Calculated properties

Q: What does HLE17 give for the (110) surface of B2NP [Pmc21] (12.5 Å film)?
A: The CBM depth below vacuum is 4.89 eV.

Task: estimate the DFT-r2SCAN result for a neutral S interstitial in LaAuS2 [Pbcm] (32-atom cell).
Answer: maximum atomic displacement in the host lattice 1.046 Å

Task: estimate the HSEsol result for the (100) surface of PtCu3Zn [C2/m] (8.2 Å film) (remark: doubtful: it includes the strain energy of another functional's geometry).
Answer: γ_surf 1.52 J m⁻²

Q: What does DFT-HSE06 give for orthorhombic NbCoP(010) [No. 62] (7.1 Å thick layer)?
A: The CBM depth below vacuum is 4.32 eV.

Task: estimate the rMGGAC result for a film with its surfaces parallel to the (110) planes of PdAl2 (thickness ≈ 15 Å, Cd substituted for the outermost Al) (remark: doubtful).
Answer: D(E) averaged from about 0.2 eV below to about 0.2 eV above E_F 0.391 states/eV per atom

Q: What does HISS give for tetragonal PdNiAu6(100) [No. 139] (6.0 Å thick layer)?
A: The D(E) averaged from about 0.2 eV below to about 0.2 eV above E_F is 0.285 states/eV per atom, the spin polarization P close to the Fermi level is -1.54 % and the maximum local spin moment is 1.028 μB.

Task: estimate the DFT-r2SCAN result for orthorhombic ordered Sr2Mo0.5W0.5O4 [No. 65].
Answer: net magnetic moment μ 0.14 μB per atom

Task: estimate the DFT-HSE06 result for UPdGa [P-62m].
Answer: D(E) averaged from about 0.4 eV below to about 0.4 eV above E_F 0.423 states/eV per atom, spin polarization P close to the Fermi level 2.48 % and maximum local spin moment 2.078 μB

Q: What does r2SCAN+rVV10 give for a neutral iodine vacancy (site 1 of 3) in rhombohedral Na4AgI5 [No. 166] (30-atom simulation cell)?
A: The net spin magnetization integrated over the cell is 1 μB and the maximum local spin moment is 0.031 μB.

Q: What does vdW-DF-C09 give for neutral vanadium on the gold site in tetragonal V2NiAu [No. 123] (32-atom simulation cell)?
A: The D(E) averaged from about 0.4 eV below to about 0.4 eV above E_F is 1.113 states/eV per atom.

Task: estimate the SCAN+rVV10 result for orthorhombic Zr4C3O [No. 65].
Answer: D(E) averaged from about 0.4 eV below to about 0.4 eV above E_F 0.243 states/eV per atom

Q: What does r2SCAN+D3(BJ) give for monoclinic ordered TaMo0.5W0.5Se4 [No. 6] (remark: doubtful: the cell may not be fully relaxed)?
A: The D(E) averaged from about 0.4 eV below to about 0.4 eV above E_F is 0.355 states/eV per atom.

Q: What does DFT-r2SCAN give for cubic TaMn2Ge(110) [No. 225] (8.3 Å thick layer)?
A: The net magnetic moment μ is 1.39 μB per atom.

Q: What does DFT-r2SCAN give for substitutional bismuth on the scandium site in NiAs-type ScTe (1 of 18 replaced)?
A: The D(E) averaged from about 0.4 eV below to about 0.4 eV above E_F is 0.764 states/eV per atom.

Task: estimate the DFT (LDA) result for tetragonal MnGaSn(001) [No. 139] (12.2 Å thick layer).
Answer: theoretical band gap 0.00 eV

Q: What does DFT-r2SCAN give for Mn5FeCo4 [P4/mmm] (remark: doubtful)?
A: The volume per atom is 11.6 Å3/atom.

Q: What does PBEsol+DMFT give for ZrNb4Mn5 [P4/mmm]?
A: The largest long-lived d-shell local moment in the paramagnetic state is 0.227 μB, the largest equal-time local magnetic moment of any d shell is 1.852 μB and the mass enhancement factor is 1.286.

Task: estimate the DFT-HSE06 result for substitutional chromium on the molybdenum site (15-fold site) in orthorhombic Mo4Ni3 [No. 65] (1 of 16 replaced) (remark: doubtful: the cells may be in different spin or electronic states, so their differences needn't come from the stated change).
Answer: D(E) averaged from about 0.4 eV below to about 0.4 eV above E_F 0.548 states/eV per atom

Q: What does r2SCAN+D3(BJ) give for an isolated sheet of rhombohedral MgTe [No. 166] (layer count 2)?
A: The CBM depth below vacuum is 2.98 eV.

Task: estimate the PET-OMat-S (machine-learned potential) result for SrMnNiGe2 [I-4m2].
Answer: elastic stiffness constant C44 61.05 GPa, Poisson's ratio (Hill) 0.169, longitudinal acoustic velocity (polycrystalline average) 4.354 km/s, polycrystalline transverse sound velocity 2.748 km/s and Θ_D (elastic) 344.3 K

Task: estimate the DFT-HSE06 result for rhombohedral ordered Mg0.4Cd0.6S0.6Se0.4(11-20) [No. 160] (8.3 Å thick layer).
Answer: theoretical lowest direct bandgap 2.771 eV

Task: estimate the DFT-r2SCAN result for a neutral Mg vacancy (14-fold site) in Mg6Ag5Sn [C2/m] (24-atom cell).
Answer: maximum atomic displacement in the host lattice 0.413 Å

Task: estimate the DFT-HSE06 result for a (001) film of Ti5Ru6As (about 13 Å thick (on the ordered crystal's own axes), with Mn for the outermost Ti).
Answer: net magnetic moment μ 0.75 μB per atom

Q: What does DFT-PBEsol give for the (11-20) surface of LaYS2 [R-3m] (5.9 Å film)?
A: The γ_surf is 1.14 J m⁻².

Q: What does WC give for neutral palladium on the sulfur site in braggite (PdPt3S4) (32-site supercell, all Δμ = 0 relative to the elemental phases) (remark: doubtful: it includes the strain energy of another functional's geometry)?
A: The E_form is 2.79 eV.

Q: What does HISS give for the (100) surface of Sr4PbS5 [I4/mmm] (8.4 Å film)?
A: The CBM depth below vacuum is 2.28 eV.

Task: estimate the mBEEF result for rhombohedral Mo6Cr7(10-11) [No. 166] (4.1 Å thick layer) (remark: doubtful).
Answer: D(E) averaged from about 0.2 eV below to about 0.2 eV above E_F 1.203 states/eV per atom, spin polarization P close to the Fermi level 17.40 % and maximum local spin moment 3.379 μB

Task: estimate the DFT-HSE06 result for substitutional indium on the aluminum site in tetragonal YZn2Al2 [No. 139] (x_In = 25%).
Answer: D(E) averaged from about 0.4 eV below to about 0.4 eV above E_F 0.217 states/eV per atom

Q: What does DFT-PBEsol give for substitutional arsenic on the phosphorus site (site 4 of 4) in monoclinic In2GaBP4 [No. 6] (1 of 16 replaced)?
A: The substitutional energy is -0.16 eV.

Measurements on Zn2SiO4 (willemite, R-3) find a band gap of 5.4 eV.
Q: What does HISS give for tetragonal Zn2SiO4 [No. 122]?
A: The theoretical largest spacing between adjacent energy levels near the Fermi level is 5.842 eV and the theoretical energy separation between the highest filled and lowest empty states is 5.842 eV.

Q: What does DFT-HSE06 give for Ba3SiS2O3 [R3m]?
A: The theoretical band gap is 4.22 eV.

Q: What does HSE06+D3(BJ) give for an isolated sheet of monoclinic Hf2ZrV2Se10 [No. 12] (layer count 2) (remark: doubtful: this k-mesh is coarse for a metal)?
A: The work function Φ is 6.14 eV.